Calculations on H_i near the Al$_{2}$O$_{3}$/InAs(001) interface with In termination (0.1 Å into the amorphous Al2O3 from interface 2, the lower cation-terminated (001) face of InAs against Al2O3, bonded to 1 O at charge +1, bonded to 1 O at charge -1) with HSE06 (remark: one site in one model; shallow levels aren't counted; includes a wider rearrangement of the stack) yield a charge state with the lowest formation energy at every Fermi level in the InAs gap of 1 e.
Calculations on interstitial H near the interface of HfO2 on In-terminated InAs(001) (1.8 Å into the InAs from interface 1, the upper cation-terminated (001) face of InAs against HfO2, bonded to 1 O at charge +1, bonded to 1 In at charge -1) with HSE06 (remark: one site in one model; shallow levels aren't counted; its depth differs with its charge) yield a charge state with the lowest formation energy at every Fermi level in the InAs gap of 1 e.